Simulation summary

PET-OMAD-S+D3(BJ) (machine-learned potential) run on Cd1 S2 Zn1 [#156], -1% biaxial strain in the (0001) plane finished: strain energy E_s = 1.502 meV atom⁻¹, average in-plane stress (σ_xx + σ_yy)/2 (tensile > 0) = -1.156 GPa
Stillinger-Weber (force field) run on Cd3 Hg2 S8 Zn3 [#156], -1.5% uniaxial strain along [0001], other dimensions held finished: strain energy E_s = 2.193 meV atom⁻¹, σ (uniaxial, tension positive) = -2.085 GPa
SevenNet-0 (machine-learned potential) run on Pt2Ni3TiAl6 [Amm2], +0.75% uniaxial strain along [100] (remark: doubtful: it relaxed to a cell whose proportions differ from the given one's by over 8%) finished: strain energy E_s = 0.192 meV atom⁻¹, σ (uniaxial, tension positive) = 0.580 GPa
r²SCAN run on S1 Zn1 [#186], +2.4% uniaxial strain along [11-20], other dimensions held finished: strain energy E_s = 4.331 meV atom⁻¹, σ (uniaxial, tension positive) = 3.091 GPa
PBEsol run on Al2 As1 P1 [#160], -2.4% biaxial strain in the (10-10) plane finished: strain energy E_s = 12.55 meV atom⁻¹, average in-plane stress (σ_xx + σ_yy)/2 (tensile > 0) = -3.887 GPa
PBEsol run on Hg1 Se7 Te1 Zn7 [#156], +2% uniaxial strain along [0001] finished: strain energy E_s = 2.760 meV atom⁻¹, σ (uniaxial, tension positive) = 1.898 GPa
PBEsol run on 2H-ScCuO2, +3.6% shear strain between [1-100] and [11-20] finished: strain energy E_s = 3.724 meV atom⁻¹, shear component of the stress tensor = 2.632 GPa
PBEsol run on rock-salt CaO [Fm-3m], +2.4% uniaxial strain along [110] finished: strain energy E_s = 4.466 meV atom⁻¹, σ (uniaxial, tension positive) = 4.403 GPa
r²SCAN run on Pt2SnGeSe2 [P21], -1.5% biaxial strain in the (001) plane finished: strain energy E_s = 7.967 meV atom⁻¹, average in-plane stress (σ_xx + σ_yy)/2 (tensile > 0) = -4.313 GPa
SOGGA run on Cd2 Pb3 S8 Sn3 [#25], +1% uniaxial strain along [100] finished: strain energy E_s = 0.429 meV atom⁻¹, σ (uniaxial, tension positive) = 0.641 GPa
MACE-MPA-0 (machine-learned potential) run on Cu2 Ni5 V1 [#139], +2.4% biaxial strain in the (001) plane, other dimensions held finished: strain energy E_s = 15.76 meV atom⁻¹, average in-plane stress (σ_xx + σ_yy)/2 (tensile > 0) = 8.779 GPa
MEAM (force field) run on Cr1 Fe2 Ni5 [#139], -2% biaxial strain in the (001) plane finished: strain energy E_s = 7.497 meV atom⁻¹, average in-plane stress (σ_xx + σ_yy)/2 (tensile > 0) = -5.388 GPa
PET-OMAD-S (machine-learned potential) run on Hf1 Mo3 N4 [#12], -1% uniaxial strain along [001] finished: strain energy E_s = 1.234 meV atom⁻¹, σ (uniaxial, tension positive) = -3.957 GPa
r²SCAN run on Ga1 S2 Se4 Y3 [#1], +2.4% biaxial strain in the (001) plane finished: strain energy E_s = 8.690 meV atom⁻¹, average in-plane stress (σ_xx + σ_yy)/2 (tensile > 0) = 2.298 GPa
r²SCAN run on beta′-AgCd, +1.5% biaxial strain in the (001) plane (remark: doubtful) finished: strain energy E_s = 1.730 meV atom⁻¹
PBEsol run on In7 Pd3 [#229], +1.2% uniaxial strain along [001] finished: strain energy E_s = 1.017 meV atom⁻¹, σ (uniaxial, tension positive) = 1.373 GPa
PBEsol run on Pb3 S2 Se2 Sn1 [#25], +1% uniaxial strain along [100] finished: strain energy E_s = 0.425 meV atom⁻¹, σ (uniaxial, tension positive) = 0.424 GPa
r²SCAN-L run on InAl7N2P6 [Pmm2], +2.4% uniaxial strain along [010], other dimensions held finished: strain energy E_s = 5.875 meV atom⁻¹, σ (uniaxial, tension positive) = 4.468 GPa
SevenNet-l3i5 (machine-learned potential) run on Fe1 S3 U1 [#63], +2.4% uniaxial strain along [001] finished: strain energy E_s = 3.079 meV atom⁻¹, σ (uniaxial, tension positive) = 2.400 GPa
MACE-MPA-0 (machine-learned potential) run on Sr2NiAuAl4 [Amm2], -2% biaxial strain in the (001) plane finished: strain energy E_s = 8.892 meV atom⁻¹, average in-plane stress (σ_xx + σ_yy)/2 (tensile > 0) = -3.308 GPa
PET-OMat-S (machine-learned potential) run on Co4 Rh5 Zn1 [#123], +2% uniaxial strain along [100], other dimensions held finished: strain energy E_s = 4.112 meV atom⁻¹, σ (uniaxial, tension positive) = 5.032 GPa
MACE-MPA-0 (machine-learned potential) run on Rh1 V7 [#139], -3% biaxial strain in the (001) plane finished: strain energy E_s = 23.95 meV atom⁻¹, average in-plane stress (σ_xx + σ_yy)/2 (tensile > 0) = -9.395 GPa
MACE-MPA-0 (machine-learned potential) run on 1T-PdSe2 [P-3m1], +2.4% uniaxial strain along [0001], other dimensions held finished: strain energy E_s = 1.441 meV atom⁻¹, σ (uniaxial, tension positive) = 0.804 GPa
MACE-MPA-0 (machine-learned potential) run on Hf2 S1 [#194], -1.6% uniaxial strain along [1-100] finished: strain energy E_s = 3.083 meV atom⁻¹, σ (uniaxial, tension positive) = -3.079 GPa
OFR2 run on L10 CoPt [#123], -2.25% biaxial strain in the (001) plane, other dimensions held (remark: doubtful) finished: strain energy E_s = 27.25 meV atom⁻¹
EAM (force field) run on hcp Fe [#194], +3% uniaxial strain along [1-100], other dimensions held finished: strain energy E_s = 3.197 meV atom⁻¹, σ (uniaxial, tension positive) = 3.100 GPa
r²SCAN run on C1 Mo3 N1 Ru1 [#44], -0.5% uniaxial strain along [100] finished: strain energy E_s = 0.485 meV atom⁻¹, σ (uniaxial, tension positive) = -2.417 GPa
PET-OMat-S+D3(BJ) (machine-learned potential) run on Bi4 Br2 Ru1 [#87], +1% biaxial strain in the (110) plane (remark: doubtful: the cells may differ in a second way, such as a distortion that only some of them made, so their differences needn't come from the stated change) finished: strain energy E_s = 0.428 meV atom⁻¹, average in-plane stress (σ_xx + σ_yy)/2 (tensile > 0) = -0.327 GPa
r²SCAN run on 21H-SiC, +1.5% biaxial strain in the (0001) plane finished: strain energy E_s = 8.726 meV atom⁻¹, average in-plane stress (σ_xx + σ_yy)/2 (tensile > 0) = 8.758 GPa
PBEsol run on Al1 Ga4 Sb5 [#8], -0.8% biaxial strain in the (11-20) plane finished: strain energy E_s = 1.379 meV atom⁻¹, average in-plane stress (σ_xx + σ_yy)/2 (tensile > 0) = -0.899 GPa
MACE-MPA-0 (machine-learned potential) run on Co1 Ni2 Pd1 [#123], +2% biaxial strain in the (001) plane finished: strain energy E_s = 6.569 meV atom⁻¹, average in-plane stress (σ_xx + σ_yy)/2 (tensile > 0) = 3.944 GPa
PET-OMat-S (machine-learned potential) run on Ge1 Si1 Ti2 [#12], +0.5% biaxial strain in the (100) plane finished: strain energy E_s = 0.347 meV atom⁻¹, average in-plane stress (σ_xx + σ_yy)/2 (tensile > 0) = 0.649 GPa